Relaxed structures from a DFT study of Mg on Al's site next to interstitial Cu in Al2O3 (R-3c)

They can include metastable forms, forms that only their symmetry keeps from distorting, and reference structures, such as a clean host or a free molecule. Many lattices were held, and may come from another functional. Learned potentials proposed many of the starting structures, and made any amorphous part.

A supercell with the defect (75 Al, 1 Cu, 1 Mg and 114 O atoms, charge -1, net moment 1 μB), relaxed in HSE06:
191
Lattice="4.7596 10.9917 -4.3321 7.1393 -9.6178 -4.3321 -11.8989 -1.374 -4.3321" pbc="T T T"
Al 0.037 -0.008 -11.064
Al -2.379 1.374 -11.054
Al -0.004 -2.748 -10.591
Al 2.39 1.364 -10.587
O 1.555 -0.065 -9.76
O 6.205 -0.014 -9.754
O -3.099 5.501 -9.761
O -3.104 -5.398 -9.743
O -0.922 -4.126 -9.747
O -3.116 -2.912 -9.741
O 1.651 -2.871 -9.745
O -0.714 -1.27 -9.729
O 4.052 -1.275 -9.746
O -3.474 -0.276 -9.742
O -0.401 1.25 -9.742
O 4.04 1.26 -9.747
O 1.701 2.879 -9.741
O -3.26 3.148 -9.742
O -0.921 4.138 -9.729
Al -4.761 -5.502 -8.907
Al -0.001 -5.493 -8.902
Al -2.379 -1.432 -8.913
Al 2.416 -1.401 -8.905
Al 7.141 -1.385 -8.907
Cu -2.379 1.375 -8.929
Al 4.768 2.749 -8.907
Al -4.809 2.777 -8.913
Al 0.051 2.777 -8.913
Al -2.373 6.915 -8.905
Al -4.749 -8.251 -8.452
Al 9.509 -0.004 -8.452
Al -2.386 -4.143 -8.425
Al 2.37 -4.121 -8.429
Al -4.791 -0.061 -8.427
Al 0.07 0.003 -8.427
Al 4.764 -0.005 -8.425
Al 2.402 4.126 -8.425
Al -2.415 4.181 -8.427
Al -4.756 8.25 -8.425
O -3.8 -9.62 -7.6
O -1.631 -8.352 -7.577
O -6.395 -8.265 -7.635
O -4.025 -6.763 -7.579
O 0.727 -6.749 -7.589
O -6.213 -5.483 -7.582
O -1.458 -5.499 -7.58
O 3.294 -5.475 -7.613
O -4.031 -4.242 -7.577
O 0.719 -4.226 -7.585
O 5.486 -4.231 -7.585
O 7.862 -2.654 -7.577
O -6.422 -2.644 -7.572
O -1.654 -2.647 -7.582
O 3.109 -2.641 -7.586
O 0.935 -1.381 -7.574
O 5.675 -1.391 -7.592
O 10.436 -1.376 -7.579
O -6.422 -0.118 -7.574
O 3.122 -0.118 -7.572
O 7.849 -0.142 -7.6
O 10.32 1.427 -7.635
O 5.476 1.482 -7.582
O 7.977 2.716 -7.635
O -6.223 2.757 -7.582
O 3.311 2.751 -7.577
O 0.741 4.013 -7.582
O 5.491 4.017 -7.579
O -6.417 5.613 -7.577
O -1.65 5.622 -7.574
O 3.114 5.609 -7.58
O -3.837 6.884 -7.572
O 0.922 6.857 -7.585
O -6.4 8.123 -7.582
O -1.646 8.134 -7.586
O -4.011 9.731 -7.592
O -3.842 -1.397 -7.533
O -1.62 -0.117 -7.533
O -4.05 1.463 -7.533
O 0.753 1.493 -7.533
O -1.467 2.777 -7.533
O -4.048 4.027 -7.533
Al -2.374 -6.877 -6.738
Al -7.149 -6.834 -6.732
Al 2.37 -6.84 -6.745
Al -4.769 -2.762 -6.73
Al -0.002 -2.745 -6.737
Al 4.756 -2.745 -6.737
Al 9.511 -2.749 -6.738
Al 7.115 1.347 -6.732
Al -7.135 1.375 -6.737
Al 2.398 1.372 -6.731
Al -4.766 5.513 -6.731
Al 0 5.493 -6.737
Al 4.764 5.504 -6.738
Al -2.379 9.613 -6.737
Al -2.379 1.374 -6.58
Al 2.361 -9.632 -6.259
Al -4.756 -5.5 -6.259
Al -0.012 -5.485 -6.257
Al 4.758 -5.471 -6.259
Al -7.137 -1.367 -6.26
Al 2.374 -1.376 -6.26
Al 7.127 -1.377 -6.255
Al -9.503 2.754 -6.257
Al 4.763 2.753 -6.259
Al -2.373 6.865 -6.26
Al 2.378 6.853 -6.257
Al 7.144 6.883 -6.255
Al -2.389 -1.39 -6.249
Al 0.02 2.748 -6.249
Al -4.768 2.765 -6.249
O 3.976 -9.871 -5.478
O 3.744 -6.751 -5.478
O 1.634 -8.128 -5.436
O -0.911 -6.86 -5.411
O -3.103 -5.606 -5.415
O 1.605 -5.578 -5.417
O 6.424 -5.594 -5.436
O -5.477 -4.005 -5.412
O -0.74 -4.002 -5.419
O 4.026 -3.991 -5.422
O -3.3 -2.76 -5.408
O 6.211 -2.753 -5.415
O -8.06 -2.723 -5.414
O 1.448 -2.746 -5.419
O -10.228 -1.49 -5.422
O -5.494 -1.487 -5.417
O -0.732 -1.483 -5.408
O 4.01 -1.497 -5.414
O -7.86 0.12 -5.419
O -3.099 0.104 -5.379
O 1.657 0.107 -5.417
O 6.307 0.061 -5.428
O -10.392 1.4 -5.417
O -5.677 1.376 -5.409
O -0.919 1.386 -5.379
O 3.829 1.381 -5.412
O -7.854 2.643 -5.419
O -3.119 2.633 -5.379
O 1.661 2.644 -5.408
O 6.398 2.629 -5.397
O -5.499 4.238 -5.408
O -0.728 4.229 -5.409
O 4.028 4.237 -5.415
O -3.299 5.503 -5.417
O 1.457 5.481 -5.419
O 6.177 5.529 -5.409
O -0.724 6.748 -5.418
O 4.018 6.762 -5.411
O 1.65 8.301 -5.417
O 6.41 8.364 -5.415
O 3.844 9.601 -5.436
Mg 4.76 -8.244 -4.866
Al -2.381 -4.125 -4.57
Al 2.371 -4.117 -4.575
Al -9.509 0.006 -4.575
Al -4.765 -0.011 -4.565
Al 0.013 0 -4.565
Al 4.719 -0.017 -4.573
Al -2.385 4.133 -4.565
Al 2.384 4.122 -4.57
Al 4.756 8.25 -4.574
Al 2.382 -6.858 -4.12
Al -4.754 -2.757 -4.097
Al -0.005 -2.745 -4.091
Al 4.754 -2.748 -4.093
Al -7.133 1.378 -4.091
Al 2.386 1.383 -4.097
Al 0.002 5.49 -4.091
Al 4.746 5.513 -4.093
Al -2.379 1.374 -4.025
O 3.094 -5.351 -3.268
O -1.657 -2.866 -3.257
O 3.099 -2.844 -3.26
O -4.043 -1.28 -3.281
O 0.733 -1.261 -3.253
O -6.217 -0.003 -3.253
O 3.299 0.003 -3.254
O 0.752 1.26 -3.281
O 3.121 2.865 -3.253
O 0.932 4.12 -3.257
O 0.911 -4.107 -3.245
O -1.453 -0.001 -3.233
O -4.033 1.26 -3.233
O -1.65 2.864 -3.233
O 3.107 5.388 -3.248
Al -2.4 -1.398 -2.413
Al 2.385 -1.371 -2.405
Al 0.032 2.742 -2.413
Al 0.024 -0.01 -1.927
O -0.578 1.508 -1.146
